Computed values

Q: What does HISS give for Br on O's site in β-Ga2O3 in C2/m (on the O site with 3 Ga neighbours at a mean 1.91 Å, net spin 1 μB at charge +2 and 0 μB at charge +1) (remark: one charge is never the lowest (negative U); the host also self-traps holes; such values missed their lab check)?
A: The vertical photoionization energy (hole release from charge +2) is 2.26 eV.

Task: estimate the HSE06 result for P on O's site in rutile SnO2 in P42/mnm (net spin 0 μB at charge +7 and 1 μB at charge +6, in a metastable form at charge +6) (remark: it has rearranged away from the named sites; one charge is never the lowest (negative U); an unsure charge correction; such energies were too low in their lab check).
Answer: vertical photoionization energy (electron release from charge +6) 2.37 eV and vertical emission energy if radiative (hole capture at charge +6) 0.50 eV

Q: What does r²SCAN give for a Ga substitutional on Zr (Ga_Zr) in monoclinic zirconia (net spin moment: 2 μB for charge +1, 1 μB for charge 0, metastable defect configuration for charge 0) (remark: the same atoms are lower as another defect; the host also self-traps holes; such energies were too low in their lab check)?
A: The vertical photoionization energy (hole release from charge +1) is 1.04 eV.

Task: estimate the r²SCAN result for a Zr substitutional (Zr_C) in cubic diamond (carbon) (N↑ − N↓ equivalent to 0 μB at q = 0 and 1 μB at q = -1) (remark: such energies were too low in their lab check).
Answer: vertical photoionization energy (electron release from charge -1) 0.22 eV and vertical emission energy if radiative (hole capture at charge -1) 4.13 eV